First-principles data

## monoclinic BaLaAgS3(010) surface (P21/m), film 4.2 angstroms in thickness
BLYP results
remark: doubtful: it includes the strain energy of another functional's geometry
surface energy per unit area: 0.34 J m⁻²

## tetragonal MgHfZn(100) surface (P4/nmm), film 4.8 angstroms in thickness
BEEF-vdW results
surface energy per unit area: 1.35 J m⁻²

## monoclinic NbW3Mo6(010) surface (P21/m), film 4.4 angstroms in thickness
DFT (r2SCAN) results
surface energy per unit area: 3.04 J m⁻²

## rhombohedral Au6Zn8Ga(10-11) surface (R-3), film 11.9 angstroms in thickness
DFT-PBEsol results
remark: doubtful: the cells may differ in a second way, such as a distortion that only some of them made, so their differences needn't come from the stated change
surface energy per unit area: 0.99 J m⁻²

## hexagonal TiCrAs(10-10) surface (P-62m), film 11.4 angstroms in thickness
DFT-PBEsol results
surface energy per unit area: 2.32 J m⁻²

## cubic PtGaGe(110) surface (F-43m), film 8.4 angstroms in thickness
r2SCAN+SOC results
surface energy per unit area: 1.11 J m⁻²

## rhombohedral Li4CaSb2(11-20) surface (R-3m), film 9.3 angstroms in thickness
DFT (r2SCAN) results
surface energy per unit area: 0.60 J m⁻²

## rhombohedral CsLiTlBi(11-20) surface (R3m), film 4.9 angstroms in thickness
PET-MAD-S 1.6 (machine-learned potential) results
surface energy per unit area: 0.33 J m⁻²

## hexagonal YPdAs(11-20) surface (P63mc), film 6.4 angstroms in thickness
DFT (r2SCAN) results
surface energy per unit area: 1.32 J m⁻²

## orthorhombic Ru3B(110) surface (Cmcm), film 10.6 angstroms in thickness
DFT-PBEsol results
surface energy per unit area: 3.76 J m⁻²

## monoclinic ordered Cd0.8Hg0.2Te(010) surface (Cm), film 9.2 angstroms in thickness
PET-OMat-S (machine-learned potential) results
surface energy per unit area: 0.17 J m⁻²

## rhombohedral Hf2ZrTiN4(11-20) surface (R-3m), film 7.9 angstroms in thickness
rev-vdW-DF2 results
remark: doubtful: it includes the strain energy of another functional's geometry
surface energy per unit area: 3.10 J m⁻²

## monoclinic Ni2AlP(010) surface (P21/c), film 10.9 angstroms in thickness
HISS results
remark: doubtful: it includes the strain energy of another functional's geometry
surface energy per unit area: 1.67 J m⁻²

## tetragonal KNaGdTaO5(100) surface (P4/nmm), film 5.6 angstroms in thickness
MACE-MPA-0 (machine-learned potential) results
surface energy per unit area: 0.69 J m⁻²

## monoclinic ordered TlBr0.8I0.2(100) surface (C2/m), film 6.8 angstroms in thickness
AM05 results
surface energy per unit area: 0.17 J m⁻²

## rhombohedral BaSrSbI(11-20) surface (R3m), film 7.3 angstroms in thickness
hybrid DFT (HSE06) results
surface energy per unit area: 0.53 J m⁻²

## LaYAgCu (P4mm), (110) surface, 7.5 Å film
hybrid DFT (HSE06) results
remark: doubtful: it includes the strain energy of another functional's geometry
surface energy per unit area: 0.93 J m⁻²

## tetragonal UAsS(100) surface (P4/nmm), film 9.5 angstroms in thickness
DFT (LDA) results
remark: doubtful: it includes the strain energy of another functional's geometry
surface energy per unit area: 1.48 J m⁻²

## tetragonal Hg2ZnSTe2(100) surface (I-4m2), film 4.3 angstroms in thickness
PET-OMAD-S+D3(BJ) (machine-learned potential) results
surface energy per unit area: 0.40 J m⁻²

## orthorhombic PbN3Br(010) surface (Pnma), film 4.2 angstroms in thickness
PET-MAD-S 1.6 (machine-learned potential) results
surface energy per unit area: 0.13 J m⁻²

## rhombohedral Ba2Pt(11-20) surface (R-3m), film 11.3 angstroms in thickness
DFT (r2SCAN) results
surface energy per unit area: 0.52 J m⁻²

## orthorhombic NbRh(001) surface (Pmma), film 9.6 angstroms in thickness
DFT (r2SCAN) results
remark: doubtful
surface energy per unit area: 2.28 J m⁻²

## monoclinic V5Ru2(100) surface (C2/m), film 9.3 angstroms in thickness
DFT (LDA) results
remark: doubtful: it includes the strain energy of another functional's geometry
surface energy per unit area: 3.56 J m⁻²

## monoclinic barium stannate (BaSnO3) (C2/c), (010) facet, film 10.4 angstroms in thickness
BLYP results
remark: doubtful: it includes the strain energy of another functional's geometry
surface energy per unit area: 0.76 J m⁻²